[HSE06-D3(BJ)//r2SCAN+rVV10] hydroxylated (101) surface of α-cristobalite SiO2, 4.9 OH nm⁻², all single silanols, reaction O-SiH(NMe2)2* + H → O-SiH(NMe2)(NMeCH2)* + H2 (hydrogen abstraction by a radical; following O-H* + SiH(NMe2)3 → O-SiH(NMe2)2* + HNMe2; the grafted Si is bonded to one O of the surface), surface supercell of 1.63 nm² (remark: not checked against measurements): activation barrier (from the adsorbed state) = 0.13 eV, transition-state energy (relative to the separated reactants) = 0.17 eV, reverse barrier (from the adsorbed products) = 0.51 eV, overall barrier (largest rise from any state to a later one, desorption included) = 0.17 eV
[optB88-vdW//r2SCAN+rVV10] pristine W(110), reaction WCl5 → WCl5* (between the inhibitors) at a full inhibitor layer of butanethiol (bound by BuSH → C4H9* + S* + ½ H2; 2.7 per nm²), supercell area of 1.48 nm² (remark: not checked against measurements; the adsorbed precursor is ionized, so this holds only at about one per cell; the inhibitors move aside, over an unknown barrier; the top may be a constrained point on the way into the layer): activation barrier (from the adsorbed state) = 0.33 eV
[HSE06-D3(BJ)//r2SCAN+rVV10] otherwise H-covered Si(110), reaction GeH4(g) → GeH3* + H* (dissociative adsorption) at two bonded surface atoms (bare Si and bare Si), 1.25 nm² cell (remark: r2SCAN+rVV10 missed its lab check on barriers): activation barrier (from the adsorbed state) = 0.44 eV, transition-state energy (relative to the separated reactants) = -0.04 eV, reverse barrier = 2.53 eV, overall barrier (largest rise from any state to a later one) = 0.44 eV
[HSE06-D3(BJ)//r2SCAN+rVV10] H-covered Si0.5Ge0.5(001)-2×1, strained to the lattice of Si (−2.0%), reaction SiH4(g) + H* → SiH3* + H2(g) (exchange with a surface group; the molecule's Si atom gives one of its own H atoms to the leaving group, and takes the surface's) at a surface Si atom, 2.36 nm² cell (remark: not checked against measurements; one random arrangement of the alloy): activation barrier (from the adsorbed state) = 2.45 eV, transition-state energy (relative to the separated reactants) = 2.14 eV, reverse barrier (from the adsorbed products) = 2.48 eV, overall barrier (largest rise from any state to a later one, desorption included) = 2.45 eV
[ωB97M-V//r2SCAN+rVV10] (0001) surface of β-Si3N4 covered by 6.0 NH2 and 6.0 NH per nm², reaction N-H* + Hf(MeCp)2Me(OMe) → N-Hf(MeCp)2(OMe)* + CH4 (first ligand exchange), surface supercell of 1.50 nm² (remark: r2SCAN+rVV10 missed its lab check on barriers): activation barrier (from the adsorbed state) = 1.80 eV, transition-state energy (relative to the separated reactants) = 0.97 eV, reverse barrier (from the adsorbed products) = 2.39 eV, overall barrier (largest rise from any state to a later one, desorption included) = 1.80 eV
[RPBE//r2SCAN+rVV10] hydroxylated monoclinic-phase HfO2 (001), bridging OH site density 7.6 per nm², reaction O-H* + (O)2Hf(NMe2)2* → (O)3Hf(NMe2)* + HNMe2 (later ligand exchange; following O-H* + Hf(NMe2)4 → O-Hf(NMe2)3* + HNMe2 and then O-H* + O-Hf(NMe2)3* → (O)2Hf(NMe2)2* + HNMe2; the grafted Hf is bonded to three O of the surface), surface supercell of 1.06 nm² (remark: r2SCAN+rVV10 missed its lab check on barriers; may be largely strain): activation barrier = 0.15 eV, reverse barrier (from the adsorbed products) = 1.25 eV, overall barrier (largest rise from any state to a later one, desorption included) = 0.21 eV
[HSE06-D3(BJ)//r2SCAN+rVV10] bare Ge(100) with asymmetric dimers in a p(2×2) arrangement, reaction Hf(NEtMe)4 → Hf(NEtMe)3* + NEtMe* (dissociative adsorption), surface supercell of 1.28 nm² (remark: r2SCAN+rVV10 missed its lab check on barriers; a lower path may exist; crowded by its periodic images): activation barrier (from the adsorbed state) = 0.86 eV, transition-state energy (relative to the separated reactants) = -2.01 eV, reverse barrier = 0.38 eV, overall barrier (largest rise from any state to a later one) = 0.86 eV
[rev-vdW-DF2//r2SCAN+rVV10] amorphous Al2O3 with 7.2 OH per nm², carrying the product of O-H* + Ru(PhEt)(Et-chd) → O-Ru(PhEt)(Et-chd·H)*, reaction Ru(PhEt)(Et-chd·H)* + H2 → RuH(PhEt)(Et-chd·H)* + H* (with that H on an atom that held the fragment), 1.11 nm² cell (remark: not checked against measurements; a lower path may exist; one patch of a glass that a learned potential made; the adsorbed and transition states count from slightly different forms of the surface; the reference surface relaxed to a lower form; the slab has a lower form; the surface rearranged as it relaxed): activation barrier (from the adsorbed state) = 0.88 eV
[RPBE//r2SCAN+rVV10] TiN(100) (clean surface), reaction SiPh(OMe)3 → C9H13O3Si* + H* (by C-H scission, with the H going to the surface's N; SiPh(OMe)3 = trimethoxy(phenyl)silane), supercell area of 1.16 nm² (remark: r2SCAN+rVV10 missed its lab check on barriers; crowded by its periodic images): activation barrier (from the adsorbed state) = 1.13 eV